Task: estimate the DFT-LDA result for the (11-20) trigonal PtSTe surface (P3m1, no. 156) (7.7 Å thick layer).
Answer: density of states within about 0.2 eV of the Fermi level 0.712 states/eV per atom

Q: What does DFT-LDA give for a (001) film of Ru2Al3 (about 7 Å thick, with Cu for the outermost Al)?
A: The density of states within about 0.2 eV of the Fermi level is 1.045 states/eV per atom.

Q: What does PBE+D3(BJ) give for monoclinic WNbO4 (Cm, no. 8)?
A: The density of states within about 0.2 eV of the Fermi level is 0.342 states/eV per atom.

Q: What does GGA-PBEsol give for the (0 1 0) orthorhombic MoHfSi surface (Pnma, no. 62) (6.9 Å thick layer)?
A: The density of states within about 0.2 eV of the Fermi level is 0.591 states/eV per atom.

Q: What does GGA-PBE give for a slab cut parallel to the (100) plane of hafnium monosilicide (HfSi) (≈14 Å thick, Hf → Zr substitution at the outermost Hf sites)?
A: The density of states within about 0.2 eV of the Fermi level is 0.526 states/eV per atom.

Q: What does GGA-PBEsol give for tetragonal Fe2BaPAs (I4mm, no. 107)?
A: The density of states within about 0.2 eV of the Fermi level is 0.582 states/eV per atom.

Q: What does WC give for the (11-20) face of hexagonal manganese bismuthide (MnBi) (P6_3/mmc, no. 194) (6.3 Å thick layer)?
A: The density of states within about 0.2 eV of the Fermi level is 0.514 states/eV per atom, the spin polarisation near the Fermi level is -15.34 % and the largest spin moment on one atom is 3.970 μB.

Q: What does GGA-PBEsol give for the (100) surface of MnP-type PtGe (Pnma) (8.7 Å film)?
A: The density of states within about 0.2 eV of the Fermi level is 0.451 states/eV per atom.

Task: estimate the GGA-PBEsol result for the (0001) hexagonal AgLi2P surface (P6_3/mmc, no. 194) (15.2 Å thick layer).
Answer: density of states within about 0.2 eV of the Fermi level 0.079 states/eV per atom

Q: What does revPBE give for the (11-20) trigonal In3NiPd surface (P3m1, no. 156) (8.9 Å thick layer) (remark: doubtful)?
A: The density of states within about 0.2 eV of the Fermi level is 0.488 states/eV per atom.

Task: estimate the GGA-PBEsol result for the (1 0 0) face of orthorhombic elemental tin (Sn) (Imma, no. 74) (11.5 Å thick layer) (remark: doubtful: the k-mesh, or the interpolation on it, may be too coarse).
Answer: density of states within about 0.2 eV of the Fermi level 0.442 states/eV per atom

Task: estimate the GGA-PBE result for orthorhombic Co2PdPt (Pmmm, no. 47).
Answer: density of states within about 0.2 eV of the Fermi level 1.193 states/eV per atom, spin polarisation near the Fermi level -70.27 % and largest spin moment on one atom 1.959 μB

Q: What does r2SCAN meta-GGA give for the (1 1 0) tetragonal Al2NiCo surface (P4/mmm, no. 123) (4.0 Å thick layer) (remark: doubtful)?
A: The density of states within about 0.2 eV of the Fermi level is 0.695 states/eV per atom.

Task: estimate the GGA-PBE result for the (100) surface of PdNiSi2 (P21) (13.4 Å film).
Answer: density of states within about 0.2 eV of the Fermi level 0.395 states/eV per atom

Q: What does GGA-PBEsol give for the (1 0 0) orthorhombic ordered W0.5Mo0.5N surface (Imm2, no. 44) (4.3 Å thick layer)?
A: The density of states within about 0.2 eV of the Fermi level is 0.680 states/eV per atom.

Task: estimate the GGA-PBEsol result for hexagonal titanium(II) oxide (TiO) (P-6m2, no. 187) (remark: doubtful).
Answer: density of states within about 0.2 eV of the Fermi level 0.033 states/eV per atom

Task: estimate the GGA-PBEsol result for Ti2MnCo (P4/mmm).
Answer: density of states within about 0.2 eV of the Fermi level 0.475 states/eV per atom, mean Fermi velocity 2.593 10⁵ m/s, shear modulus (Hill average) 82.12 GPa, Young's modulus (Hill average) 216.6 GPa, elastic constant C11 362.6 GPa and elastic constant C12 128.1 GPa

Task: estimate the GGA-PBE result for C54 titanium disilicide.
Answer: density of states within about 0.2 eV of the Fermi level 0.367 states/eV per atom

Q: What does GGA-PBEsol give for the (1 0 0) rutile-type iridium(IV) oxide surface (11.2 Å thick layer)?
A: The density of states within about 0.2 eV of the Fermi level is 0.792 states/eV per atom.

Task: estimate the GGA-PBE result for the (0001) covellite cupric sulfide surface (13.5 Å thick layer).
Answer: density of states within about 0.2 eV of the Fermi level 0.223 states/eV per atom

Task: estimate the GGA-PBE result for a slab cut parallel to the (110) plane of gallium monophosphide (GaP) (≈10 Å thick, P → Sb substitution at the outermost P sites) (remark: doubtful).
Answer: density of states within about 0.2 eV of the Fermi level 0.055 states/eV per atom

Q: What does DFT-LDA give for a slab cut parallel to the (110) plane of HgPd (≈11 Å thick, Hg → Zn substitution at the outermost Hg sites) (remark: doubtful)?
A: The density of states within about 0.2 eV of the Fermi level is 0.334 states/eV per atom.

Q: What does r2SCAN+D4 give for Au3Cu (Pm-3m) (remark: doubtful)?
A: The density of states within about 0.2 eV of the Fermi level is 0.320 states/eV per atom.

Task: estimate the PBE+D3(BJ) result for a 2D sheet of hexagonal vanadium(IV) sulfide (VS2) (P6_3/mmc, no. 194) (4-layer-thick film).
Answer: density of states within about 0.2 eV of the Fermi level 0.429 states/eV per atom, spin polarisation near the Fermi level -26.12 % and largest spin moment on one atom 0.784 μB